With r²SCAN+rVV10, we obtain for monoclinic (P21/c) ZrO2 with Sc on 12.5% of the cation sites and F on 6.25% of the anion sites (stress-free, one quasi-random Zr28Sc4O60F4 cell) (remark: not checked against measurements) a mean optical permittivity of 4.70. With DFT-PBEsol, we obtain for tetragonal (P42/nmc) Hf0.5Zr0.5O2 with Gd on 12.5% of the cation sites and compensating vacancies on 3.12% of the O sites (clamped to the polar phase's (111) plane at -2% biaxial strain, in its own lowest orientation, one quasi-random Hf14Zr14Gd4O62 cell) (remark: not checked against measurements; the tetragonal cell is distorted, and is tetragonal only on average; nearer to cubic than to tetragonal) a mean optical permittivity of 5.26. With r²SCAN+rVV10, we obtain for polar orthorhombic Hf0.5Zr0.5O2 with C substituting for 12.5% of the cations (zero external stress, random alloy modelled by one Hf14Zr14C4O64 SQS) (remark: not checked against measurements) a mean optical permittivity of 4.57. With DFT-r2SCAN, we obtain for m-phase HfO2 (P21/c) with a silicon content of 9.38% of all cations (zero external stress, random alloy modelled by one Hf29Si3O64 SQS) (remark: not checked against measurements; the monoclinic phase is strongly distorted) a mean optical permittivity of 4.43.